First-principles data

wurtzite-derived Mg2SbN3 by r²SCAN+rVV10 → volume 13 Å³ per atom
LaBiSb4 (P21/m), compare: mixture by GGA-PBEsol → band gap in PBEsol 0.00 eV
KCuZnTe2 (I-4m2) by r²SCAN → volume 27 Å³ per atom
Ba2LaTaO6 (Cmc21) by r²SCAN → formation energy -3.3 eV per atom
Ti6RhGe (F4132) by GGA-PBEsol → net magnetic moment 0.0 μB per atom
BiCuI4 (Imma) by HSE06+D3 → volume 35 Å³ per atom
Tl2AuGaSe4 (I4/mcm) by r²SCAN+rVV10 → volume 26 Å³ per atom
NbNiIr (Imm2), (110) surface, no spin by r²SCAN → work function 4.7 eV
calcite-type manganese(II) carbonate by HSE06 → band gap by HSE06 5.36 eV
W2Co3Si (P63/mmc) by r²SCAN → bulk modulus 316 GPa
CsAgCl2 (I-4m2) by HSE06 → net magnetic moment 0.0 μB per atom
CdCl2-type cobalt dichloride, transition: Néel by r²SCAN+U+rVV10 fit to orders, mean field → mean-field Néel temperature by the fit to orders 35 K
Cu5Mn4F18 (C2) by r²SCAN → volume 12 Å³ per atom
cesium trifluoride (R-3m) by r²SCAN+rVV10 → net magnetic moment 0.0 μB per atom
Ca2MgMn2P2O2 (I4/mmm) by r²SCAN → volume 15 Å³ per atom
LuCoB2 (Pnma) by GGA-PBE → volume 11 Å³ per atom
ScPtSi (Pnma) by r²SCAN → formation energy -1.3 eV per atom
magnesium sulphate (P21/c) by r²SCAN → net magnetic moment 0.0 μB per atom
Sc3Ni3As2P (P-62m) by GGA-PBE → net magnetic moment 0.0 μB per atom
PaU2Se6 (P-62m) by HSE06 → volume 24 Å³ per atom
LiCuFe2Se4 (Fmm2) by r²SCAN → density 4.54 g/cm³, cohesive energy 3.68 eV/atom
Mg3SbO6 (R3) by GGA-PBE → volume 11 Å³ per atom
CsSnI3 (R-3) by HSE06 → calculated band gap 3.5 eV
Mn2OF2 (P-1) by r²SCAN+U → net magnetic moment 0.0 μB per atom